Fe$_{2}$Pd$_{4}$CuPt [Cmmm], at a pressure of 8 GPa / r²SCAN / lattice constant a 5.415 angstrom / unit-cell parameter b 7.340 angstrom / unit cell dimension c 5.444 angstrom / volumetric mass density 12.22 g/cm³ / average distance from each atom to its closest neighbor 2.648 angstrom / smallest first-neighbour distance of platinum 2.671 angstrom
ilmenite-type zinc metagermanate [R-3], +2.4% equibiaxial strain in (0001) / r²SCAN / lattice constant a 5.085 angstrom / unit cell dimension c 13.62 angstrom / volumetric mass density 6.076 g/cm³ / average distance from each atom to its closest neighbor 1.920 angstrom / smallest first-neighbour distance of zinc 2.013 angstrom / maximum distance from Zn to its first-shell neighbors 2.013 angstrom; vs experimental value: ZnGeO3 (ilmenite type, high-pressure phase, R-3): a = 4.957, c = 13.86 Å
KTlCu4Nb2S8 [Pm], +2% biaxial strain in the (100) plane / r²SCAN / lattice constant a 5.499 angstrom / unit-cell parameter b 7.576 angstrom / unit cell dimension c 9.744 angstrom / volumetric mass density 4.014 g/cm³ / average distance from each atom to its closest neighbor 2.430 angstrom / smallest first-neighbour distance of niobium 2.283 angstrom
InGa2Al2As5 [I-4m2], -1.5% uniaxial strain along [110] / HSE06 / lattice constant a 4.054 angstrom / unit cell dimension c 29.05 angstrom / volumetric mass density 4.753 g/cm³ / average distance from each atom to its closest neighbor 2.478 angstrom / smallest first-neighbour distance of gallium 2.462 angstrom / maximum distance from Ga to its first-shell neighbors 2.473 angstrom
Co$_{2}$Fe$_{3}$ [C2/m], -1.2% equibiaxial strain in (001) / r²SCAN / lattice constant a 11.55 angstrom / unit-cell parameter b 3.959 angstrom / unit cell dimension c 2.478 angstrom / volumetric mass density 8.442 g/cm³ / average distance from each atom to its closest neighbor 2.419 angstrom / smallest first-neighbour distance of iron 2.416 angstrom
Ag$_{2}$AlBS$_{4}$ [I-4], +1.5% equibiaxial strain in (001) / r²SCAN / lattice constant a 5.674 angstrom / unit cell dimension c 9.338 angstrom / volumetric mass density 4.218 g/cm³ / average distance from each atom to its closest neighbor 2.146 angstrom / smallest first-neighbour distance of aluminum 2.268 angstrom / maximum distance from Al to its first-shell neighbors 2.268 angstrom
Cd$_{4}$ZnTe$_{5}$ [I-4m2] / HSE06 / lattice constant a 4.572 angstrom / unit cell dimension c 32.54 angstrom / volumetric mass density 5.630 g/cm³ / average distance from each atom to its closest neighbor 2.793 angstrom
TiNb$_{2}$TaC$_{4}$ [Pmm2] / PBEsol / lattice constant a 3.120 angstrom / unit-cell parameter b 4.408 angstrom / unit cell dimension c 6.244 angstrom / volumetric mass density 8.945 g/cm³ / average distance from each atom to its closest neighbor 2.189 angstrom